Formula & Case & Theory & Remark & Result \\
\hline
Al(CH$_{3}$)$_{3}$ adsorbed on Al-terminated RuAl(100) precovered with 14.9 F per nm² & simulation cell of 1.07 nm² in the surface plane & optB88-vdW//rev-vdW-DF2 & the same calculation in rev-vdW-DF2 missed its lab check on clean surfaces; the surface itself rearranges & adsorbate binding energy (negative = attractive) -0.95 eV \\
gaseous ScCl2(NHMe) & name: dichloro(methylamido)scandium & G0W0@ωB97X-D3(BJ)//ωB97X-D3(BJ) & not checked against measurements & binding energy of occupied level 7 counted down from the HOMO, degenerate levels counted once 12.7 eV; binding energy of occupied level 8 counted down from the HOMO, degenerate levels counted once 14.6 eV; binding energy of occupied level 9 counted down from the HOMO, degenerate levels counted once 15.3 eV; binding energy of occupied level 10 counted down from the HOMO, degenerate levels counted once 16.4 eV; binding energy of occupied level 11 counted down from the HOMO, degenerate levels counted once 21.9 eV; binding energy of occupied level 12 counted down from the HOMO, degenerate levels counted once 23.9 eV \\
amorphous In-Ga-Zn-O (In:Ga:Zn = 4:1:1) & O atom (bonded to 3 In at 2.06 to 2.10 Å), quenched structure 6, no defects & r2SCAN with semicore states & such values missed their lab check; a learned potential made the glass & ¹⁷O quadrupolar coupling constant C_Q 4.88 MHz \\
HF together with H$_{3}$O⁺ cleaving the Si–H bond of Si(SiH$_{3}$)(OH)$_{2}$–H in water, a silicon cluster model & 3 additional explicit water molecules, 1 M preassociated etchant, associative pathway & PBE0-D3(BJ)/SMD//B3LYP-D4 & this method missed its lab check; the change with temperature is unreliable & log10 of the Eyring rate constant per bond (s⁻¹) at 80 °C and 1 M preassociated etchant 2.2 \\